Computed values

compound & space group & method & remark & E_form [eV/atom] \\
\hline
cubic FeSc & Pm-3m, #221 & r²SCAN & - & 0.1 \\
MgLa4Cu & P4/mmm & HSE06 & doubtful: it includes the strain energy of another functional's geometry & -0.1 \\
Ta2WVC4 & Amm2 & BEEF-vdW & - & -0.2 \\
hexagonal Ag2BaGa3 & P6/mmm, #191 & HSE06 & - & -0.3 \\
tetragonal InRu3Sc4 & P4/mmm, #123 & r²SCAN & - & -0.6 \\
Sr4PBiO & I4mm & LDA & - & -1.8 \\
rhombohedral Ge2Se3 & R-3m, #166 & r2SCAN+rVV10 & - & -0.2 \\
tetragonal AgGe2NiY & I-4m2, #119 & PET-OMat-S (machine-learned potential) & - & -0.5 \\
orthorhombic AsGa4N2Sb & Pmm2, #25 & vdW-DF & - & -0.1 \\
tetragonal GaN4PZn2 & I-4, #82 & PET-OMAD-S (machine-learned potential) & - & -0.6 \\
tetragonal CrRh2Sn & I4/mmm, #139 & revTPSS & doubtful: it includes the strain energy of another functional's geometry & -0.4 \\
tetragonal Cl4CsF2KMn & I-4m2, #119 & GGA-PBEsol & - & -1.9 \\